DFT results

* Ru(0001) slab, initially bare, with Cl surface coverage of 4.0 atoms per square nanometre, removal of one surface atom as RuCl3(g), simulation cell with a 0.76 nm² cross-section parallel to the surface: r2SCAN+rVV10 (remark: not checked against measurements; an upper bound) removal energy (at the easiest site found, with any ligands taken from the surface) 9.63 eV
* reaction MoCl₅(g) + SiH₂Cl₂(g) → Mo(SiHCl₂)Cl₄(g) + HCl(g): ωB97X-D3(BJ) (ωB97X-V for some structures) activation entropy at 298 K and 1 bar (from separated reactants, doublet path) -174.0 J/(mol K), zero-point contribution to the activation enthalpy (from separated reactants, doublet path) -5.0 kJ/mol
* InGaZnO₄ (indium gallium zinc oxide) (P2/m), Hf–vacancy defect pair (Hf_In–V_O), in the cation-ordered cell, at the In site with 6 O nearest neighbours (average bond 2.19 Å) and the O site with 3 In and 1 Zn nearest neighbours (average bond 2.12 Å), spin moment 1 μB for charge +2 and 0 μB for charge +1, with the charge-+2 state metastable: HSE06 + one-dimensional multiphonon theory (remark: one charge is never the lowest (negative U); the pair isn't bound at some charges; one vibration describes it poorly; other routes probably dominate; such values missed their lab check badly, and real capture can be far faster) direct multiphonon capture cross-section at 300 K (hole capture at charge +1) 8.6e-23 cm², direct multiphonon capture cross-section at 150 K (hole capture at charge +1) 1.3e-24 cm², direct multiphonon capture cross-section at 450 K (hole capture at charge +1) 9.7e-22 cm², direct multiphonon capture coefficient at 300 K (hole capture at charge +1) 7e-16 cm³/s, activation energy of the capture cross-section near 300 K (hole capture at charge +1) 0.16 eV
* TiC (titanium(IV) carbide) (Fm3̄m), tungsten impurity atoms dissolved, chemical potentials bounded by the elemental phases or spontaneous vacancy formation, competing compounds not considered: optB86b-vdW on r2SCAN geometries (remark: not checked against measurements; a lower, disordered structure isn't counted; this route is in doubt) equilibrium activation energy of diffusion as an interstitial, from its most stable site (Ti-rich) 10.90 eV, equilibrium activation energy of diffusion as an interstitial, from its most stable site (C-rich) 11.76 eV
* dissociative electron ionisation of an isolated CH₂CN molecule giving neutral CHCN, H⁺ and 2 outgoing electrons, parent molecule: cyanomethyl radical: r2SCAN-D4//ωB97X-D3(BJ) (remark: not checked against measurements) thermochemical threshold energy at 0 K 17.81 eV
* amorphous indium gallium zinc oxide with an atomic ratio of In:Ga:Zn = 1:4:1, Ga atom (bonded to 4 O; 2.54 Å from the defect) at interstitial H (charge -1; as a hydroxyl; nearest metals Ga at 2.4 Å, Ga at 2.5 Å, Ga at 2.9 Å, In at 3.1 Å and Ga at 3.3 Å): r2SCAN (remark: not checked against measurements; a learned potential made the glass; metals trap two of the electrons, and in HSE06 such forms are almost never as stable as charge +1; without the cell's charged background, about 0.2 eV higher per unit of positive charge; with the core hole its sign may differ) initial-state Ga 1s binding-energy shift (relative to its element's mean in the defect-free film) -0.39 eV, initial-state Ga 1s binding-energy shift (relative to the same atom without the defect) -0.08 eV
* gas-phase reaction Si(CH3)3(OC(CF3)(CHC(CF3)(O))) → Si(CH2)(CH3)(OC(CF3)(CHC(CF3)(O))) + CH4: optB88-vdW//PBE0-D3(BJ) (remark: not checked against measurements) reaction enthalpy at 298 K 110.2 kJ/mol
* polar orthorhombic ZrO₂ (space group 29) with cation-site Mg at 3.12% and compensating O vacancies on 1.56% of the O sublattice, ε = -2% (biaxial), (001) film, Zr₃₁MgO₆₃ SQS supercell, uniform P reversal, oxygen moving across the cation planes via a Pbcm structure: HSE06 on r2SCAN+rVV10 geometries computed band gap (at the transition state) 4.98 eV